cyclo[C(O)CCHCHCHCCH2CH2]* on Rh(211) by rev-vdW-DF2 => shortest O–Rh bond length between adsorbate and surface 2.19 angstrom, shortest C–Rh bond length between adsorbate and surface 2.03 angstrom, d_O–C of the adsorbed species 1.29 angstrom, longest C–C bond in the adsorbed species 1.55 angstrom